DFT results

W$_4$IrPt$_3$ [Fmm2, No. 42], [010] axis strained uniaxially by +1.6% by BEEF-vdW => density of states within about 0.2 eV of the Fermi energy 0.595 states/eV per atom